| crystal | space group | system | theory | remark | result | expt. |
|---|---|---|---|---|---|---|
| ZrNiAl intermetallic | P-62m, no. 189 | under biaxial strain of -4.5% in the (0001) plane | PBEsol | - | mean density of states in a window of roughly ±0.2 eV centred on EF 0.805 states/eV per atom; half-trace of the in-plane stress tensor (compression negative) -1.923 GPa | - |
| Ni₃O₆S | R3, no. 146 | non-spin-polarized | PBE | - | unit-cell edge length a 4.920 Å; unit-cell parameter c 15.21 Å; density 4.752 g/cc; mean nearest-neighbor separation 1.699 Å | - |
| barium phosphide Ba₃P₄ | Fdd2, no. 43 | - | r2SCAN | - | hole effective mass (harmonic mean over directions) 0.863 mₑ | - |
| NaYBi | I4/mmm | -1.5% biaxial strain in the (001) plane | PBE | - | unit-cell edge length a 4.421 Å; unit-cell parameter c 17.73 Å; density 6.151 g/cc; mean nearest-neighbor separation 3.153 Å; shortest center-to-vertex distance in the Bi coordination polyhedron 3.167 Å; longest Bi–neighbour distance in the first coordination sphere 3.393 Å | - |
| SiC | P63/mmc | - | LDA | - | heat of formation 0.44 eV atom⁻¹ | SiC (phase not stated): formation enthalpy -15 kcal/mol (298 K) |
| tin lead silicide Sn₂PbSi | P-4m2, no. 115 | - | PBEsol | - | density 6.162 g/cc; mean nearest-neighbor separation 2.697 Å; unit-cell edge length a 4.453 Å; unit-cell parameter c 6.425 Å; avg. NN distance at the Pb site (4 neighbors) 2.852 Å | - |
| Sc2BiSbSe4Te2 | - | sheet | r2SCAN | doubtful | ionization potential 4.68 eV | - |
| NbVSiGe | Pmm2 | at 10 GPa | PBEsol | - | mean density of states in a window of roughly ±0.2 eV centred on EF 0.452 states/eV per atom | - |
| CsSnI2Br | P4/mmm | - | LDA | - | unit-cell edge length a 6.072 Å; unit-cell parameter c 5.640 Å; density 4.674 g/cc; mean nearest-neighbor separation 3.171 Å; shortest center-to-vertex distance in the Br coordination polyhedron 2.820 Å; longest Br–neighbour distance in the first coordination sphere 2.820 Å | - |
| titanium molybdenum vanadium nitride TiMoVN₃ | Imm2, no. 44 | - | PBEsol | - | mean density of states in a window of roughly ±0.2 eV centred on EF 0.631 states/eV per atom | - |
| SnSSe | P3m1 | +2.4% uniaxial strain along [1-100] | PET-MAD-S 1.6+D3(BJ) (machine-learned potential) | - | energy relative to the unstrained structure 4.293 meV atom⁻¹; axial stress under uniaxial loading (tensile positive) 2.291 GPa | - |
| AlBaHSi | P3m1, no. 156 | under biaxial strain of -2.4% in the (0001) plane | HSE06 | - | calculated smallest valence-to-conduction band gap at the same k-point 1.904 eV | - |